Simulation summary

r2SCAN meta-GGA gives tetragonal Ge2SiC (#115) (at a pressure of 12 GPa) a density of states within about 0.2 eV of the Fermi level of 0.040 states/eV per atom. DFT (PBEsol) predicts that tetragonal Cd3Sn (#123) (in the In3Sn lattice) (remark: doubtful) has a density of states within about 0.2 eV of the Fermi level of 0.457 states/eV per atom and a mean Fermi velocity of 11.76 10⁵ m/s. HISS predicts that orthorhombic Sr2Ru2NiIrAs4 (#21) (-3.6% (010) biaxial strain, out-of-plane dimension fixed) has a density of states within about 0.2 eV of the Fermi level of 0.260 states/eV per atom, an energy relative to the unstrained cell of 48.29 meV/atom and a mean in-plane stress, positive in tension of -12.19 GPa. v2-sregTM gives PbSi3Ge4 (R3m) (-0.75% biaxial strain in the (0001) plane) a density of states within about 0.2 eV of the Fermi level of 0.144 states/eV per atom. HSE06 hybrid DFT predicts that BaCuP (P63/mmc) has a density of states within about 0.2 eV of the Fermi level of 0.025 states/eV per atom. r2SCAN meta-GGA gives tetragonal Ta3W2Ru (#123) a density of states within about 0.2 eV of the Fermi level of 0.484 states/eV per atom. HSE06 hybrid DFT predicts that tetragonal Ag2ZnGa (#119) has a density of states within about 0.2 eV of the Fermi level of 0.243 states/eV per atom and a mean Fermi velocity of 10.22 10⁵ m/s. HSE06 hybrid DFT predicts that hexagonal La2PdNiSb2 (#187) has a density of states within about 0.2 eV of the Fermi level of 0.317 states/eV per atom. DFT (PBEsol) predicts that tetragonal CuInSn (#131) has a density of states within about 0.2 eV of the Fermi level of 0.329 states/eV per atom, a shear modulus (Hill average) of 26.80 GPa, a Young's modulus (Hill average) of 71.56 GPa, a Drude plasma energy (mean over directions) of 7.622 eV, a Drude plasma energy (in the basal plane) of 7.722 eV and a Drude plasma energy (along c) of 7.419 eV. HSE06 hybrid DFT predicts that monoclinic WRuN (#12) has a density of states within about 0.2 eV of the Fermi level of 0.423 states/eV per atom. LAK predicts that hexagonal Zr5C2N3 (#187) has a density of states within about 0.2 eV of the Fermi level of 0.447 states/eV per atom. r2SCAN+SOC predicts that ZrTaC2 (R-3m) has a density of states within about 0.2 eV of the Fermi level of 0.272 states/eV per atom and a mean Fermi velocity of 7.610 10⁵ m/s. DFT-LDA predicts that tetragonal Co2IrSi3 (#123) has a density of states within about 0.2 eV of the Fermi level of 0.678 states/eV per atom. r2SCAN meta-GGA gives tetragonal Ag4CuAl5 (#123) a density of states within about 0.2 eV of the Fermi level of 0.350 states/eV per atom. LAK gives tetragonal TiPtAg (#107) (in the TiNiAg lattice) a density of states within about 0.2 eV of the Fermi level of 0.410 states/eV per atom and a mean Fermi velocity of 4.262 10⁵ m/s. DFT (PBEsol) predicts that tetragonal Rh5Ni (#123) (uniaxial strain ε = -1% along [001]) has a density of states within about 0.2 eV of the Fermi level of 1.431 states/eV per atom, an energy relative to the unstrained cell of 0.967 meV/atom and a uniaxial stress, positive in tension of -2.626 GPa.